Calculated properties

Ti3MoRu2 [P4/mmm, No. 123] by DFT-PBEsol -> enthalpy of formation -0.5 eV atom⁻¹
PtIr3Ge2 [P-6m2, No. 187] by BEEF-vdW -> mean atomic volume 15 Å³/atom